{"formula": "monocalcium aluminate", "sg": "P2_1/m, #11", "xc": "PBE0", "ΔEf [eV per atom]": -3.18, "experiment": "CaAl2O4 (P21/c): formation enthalpy = -2327 kJ/mol (298 K)"}
{"formula": "ordered Ta0.75Nb0.25C", "sg": "P-6m2, #187", "xc": "DFT-r2SCAN", "ΔEf [eV per atom]": -0.68}
{"formula": "Nb3WSe8", "sg": "Cm, #8", "xc": "r²SCAN+D4", "ΔEf [eV per atom]": -0.91}
{"formula": "HgAs2", "sg": "P-3m1", "xc": "r²SCAN+rVV10", "ΔEf [eV per atom]": 0.04}
{"formula": "Pd5In3", "sg": "Pbam, #55", "xc": "DFT-r2SCAN", "ΔEf [eV per atom]": -0.58}
{"formula": "YNiBC", "sg": "P4/nmm, #129", "xc": "DFT-r2SCAN", "ΔEf [eV per atom]": -0.60}
{"formula": "C14 MgIr2", "xc": "DFT-r2SCAN", "ΔEf [eV per atom]": -0.32}
{"formula": "Li6MnCl8", "sg": "Fm-3m, #225", "xc": "r²SCAN+U", "ΔEf [eV per atom]": -1.97}
{"formula": "Sr3Ga3N5", "sg": "P-1, #2", "xc": "DFT-r2SCAN", "ΔEf [eV per atom]": -0.77}
{"formula": "RhIr7", "sg": "Fm-3m, #225", "xc": "DFT-r2SCAN", "ΔEf [eV per atom]": -0.01}
{"formula": "SrCu3Sn4O12", "sg": "Im-3", "xc": "r²SCAN+U", "ΔEf [eV per atom]": -1.76}
{"formula": "CaScSb", "sg": "I4/mmm, #139", "xc": "r²SCAN+rVV10", "ΔEf [eV per atom]": -1.01}
{"formula": "CaSc2Se4", "sg": "Fd-3m", "xc": "r²SCAN+rVV10", "ΔEf [eV per atom]": -1.97}
{"formula": "CaCu4Zn8", "sg": "I4/mmm, #139", "xc": "r²SCAN+rVV10", "ΔEf [eV per atom]": -0.18}
{"formula": "Cu2CdSiSe2S2", "sg": "C2, #5", "xc": "DFT-r2SCAN", "ΔEf [eV per atom]": -0.56}
{"formula": "Sn11ReO24", "sg": "Pmmm, #47", "xc": "HSEsol", "ΔEf [eV per atom]": -1.75}
{"formula": "EuNiSi3", "sg": "I4mm, #107", "xc": "DFT-r2SCAN", "ΔEf [eV per atom]": -0.58}
{"formula": "Mn2FeB2", "sg": "P4/mbm, #127", "xc": "DFT-r2SCAN", "ΔEf [eV per atom]": -0.34}
{"formula": "Ba16MnHf7O32", "sg": "P4/mmm, #123", "xc": "DFT-r2SCAN", "ΔEf [eV per atom]": -3.32}
{"formula": "Fe10OF19", "sg": "Amm2, #38", "xc": "r²SCAN+U+rVV10", "ΔEf [eV per atom]": -2.49}
{"formula": "Sr3Pt", "sg": "Pnma", "case": "no spin", "xc": "DFT-r2SCAN", "ΔEf [eV per atom]": -0.54}
{"formula": "CrNiRh2", "sg": "P4/mmm, #123", "case": "spin-restricted", "xc": "DFT-r2SCAN", "ΔEf [eV per atom]": 0.08}
{"formula": "Pu2Ni3Si", "sg": "P63/mmc", "xc": "DFT-r2SCAN", "ΔEf [eV per atom]": -0.51}
{"formula": "PbCd12Zn3S16", "sg": "I-43m, #217", "xc": "r²SCANh", "ΔEf [eV per atom]": -0.83}